Computed values

## Mn1 O7 Sb2 Zn1 (C2), uniaxially strained by +0.8% along [010]
DFT-LDA results
total magnetic moment per atom: 0.45 μB/atom